Simulation summary

compound & space group & system & theory & work function Φ [eV] \\
\hline
CaZnSn & - & (001) thin film, film thickness ~8 Å, plane indexed on the ordered lattice, La replacing the outermost Ca atoms & PBEsol & 2.47 \\
hexagonal MgYPd & No. 189 & (10$\bar{1}$0) facet, film thickness 6.4 Å & r2SCAN & 3.14 \\